{"compound": "O/InP(110) with 2.0 O atoms nm⁻² adsorbed on the originally clean surface", "system": "surface unit cell of 1.47 nm²", "method": "r²SCAN+rVV10", "remark": "a rebuilt layer, which a real surface needn't reach; from a provisional projection", "average ICOHP per O–In bond, added O bound to 1 In and 1 P [eV]": -4.02, "mean O-In bond order ICOBI for added O bonded to 1 In and 1 P": 0.47, "mean O–P bond ICOHP for added O coordinated by 1 In and 1 P atoms [eV]": -11.27, "mean O–P ICOBI bond order of added O atoms bonded to 1 In and 1 P": 1.19}